DFT results

compound; case; method; ionization potential (IP) [eV]
claudetite I (As₂O₃); (010) surface; r2SCAN+rVV10; 6.28